Computed values

When CoFeAlO4 in P41 is calculated with r2SCAN+U shifted to the HSE06 gap, the refractive index at long wavelengths is 2.06, the electronic permittivity is 4.26, the refractive index at 589 nm is 2.17, the birefringence at long wavelengths is 0.007, the birefringence at 589 nm is 0.008 and the Abbe number is 11.

When Nd2Be2SiO7 in P-421m is calculated with r2SCAN shifted to the HSE06 gap, the refractive index at long wavelengths is 1.82, the electronic permittivity is 3.32, the refractive index at 589 nm is 1.84, the birefringence at long wavelengths is 0.028, the birefringence at 589 nm is 0.029 and the Abbe number is 60.

We ran r2SCAN shifted to the HSE06 gap on SrZnGe2O6 in C2/c and found that its refractive index at long wavelengths is 1.72, its electronic permittivity is 2.94, its refractive index at 589 nm is 1.74, its birefringence at long wavelengths is 0.043, its birefringence at 589 nm is 0.044 and its Abbe number is 44.

We ran r2SCAN shifted to the HSE06 gap on Fr2KAgF6 in Fm-3m and found that its refractive index at long wavelengths is 1.66, its electronic permittivity is 2.74, its refractive index at 589 nm is 1.70, its Abbe number is 16, its onset of direct absorption at 1 per μm is 3.08 eV and its calculated onset above band gap is 0.00 eV.

When LiBiUS4 in Imma is calculated with r2SCAN+rVV10 shifted to the HSE06 gap, the refractive index at long wavelengths is 2.41, the electronic permittivity is 5.82, the refractive index at 589 nm is 2.54, the birefringence at long wavelengths is 0.102, the birefringence at 589 nm is 0.160 and the onset of direct absorption at 1 per μm is 2.64 eV.

We ran r2SCAN+rVV10 shifted to the HSE06 gap on C15H9NO4 in P-1 and found that its refractive index at long wavelengths is 2.04, its electronic permittivity is 4.15, its refractive index at 589 nm is 2.41, its birefringence at long wavelengths is 0.916, its birefringence at 589 nm is 1.627 and its onset of direct absorption at 1 per μm is 2.37 eV.

We ran r2SCAN+rVV10 shifted to the HSE06 gap on Na3GaAs2 in Ibam and found that its refractive index at long wavelengths is 2.86, its electronic permittivity is 8.20, its refractive index at 589 nm is 3.50, its birefringence at long wavelengths is 0.197, its birefringence at 589 nm is 0.123 and its onset of direct absorption at 1 per μm is 1.55 eV.

We ran r2SCAN shifted to the HSE06 gap on LiCdF3 in P6322 and found that its refractive index at long wavelengths is 1.50, its electronic permittivity is 2.25, its refractive index at 589 nm is 1.51, its birefringence at long wavelengths is 0.015, its birefringence at 589 nm is 0.015 and its Abbe number is 75.